Calculated properties

VPtNi (Imm2); PBE; electronic density of states near the Fermi level (within about 0.2 eV): 0.838 states/eV per atom; average vF: 3.463 10⁵ m/s
hcp Fe (P63/mmc, hexagonal); LDA; electronic density of states near the Fermi level (within about 0.2 eV): 1.135 states/eV per atom; average vF: 3.951 10⁵ m/s
rock-salt YBi (Fm-3m, cubic); revPBE; electronic density of states near the Fermi level (within about 0.2 eV): 0.147 states/eV per atom
Pt3Se4Te2 (P3m1); PBE; electronic density of states near the Fermi level (within about 0.2 eV): 0.304 states/eV per atom
hcp Ru, (10-10)-oriented surface, slab thickness = 9.4 Å; PBE; electronic density of states near the Fermi level (within about 0.2 eV): 1.304 states/eV per atom
rock-salt ZrN (Fm-3m, cubic), (001)-oriented surface, slab thickness = 18.2 Å; revPBE; electronic density of states near the Fermi level (within about 0.2 eV): 0.315 states/eV per atom
CoNiGeSi3 (R3m, rhombohedral), (11-20)-oriented surface, slab thickness = 5.8 Å; LDA; electronic density of states near the Fermi level (within about 0.2 eV): 0.650 states/eV per atom
PtCu (P4mm), (110) surface, 5.8 Å film; LDA; electronic density of states near the Fermi level (within about 0.2 eV): 0.933 states/eV per atom
ordered Ta0.5Nb0.5N (P-6m2, hexagonal), (11-20)-oriented surface, slab thickness = 8.8 Å; vdW-DF-cx; electronic density of states near the Fermi level (within about 0.2 eV): 0.525 states/eV per atom
FePd (P63/mmc, hexagonal), (10-10)-oriented surface, slab thickness = 6.9 Å; PBEsol; electronic density of states near the Fermi level (within about 0.2 eV): 0.845 states/eV per atom; spin polarisation of the electronic states near the Fermi level: -64.17 %; highest spin moment of any atom: 2.968 Bohr magnetons
ordered NbAs0.5P0.5 (Imm2, orthorhombic); rev-vdW-DF2; electronic density of states near the Fermi level (within about 0.2 eV): 0.185 states/eV per atom
LiIr3 (Imm2, orthorhombic), (100)-oriented surface, slab thickness = 5.3 Å; optB88-vdW; electronic density of states near the Fermi level (within about 0.2 eV): 0.978 states/eV per atom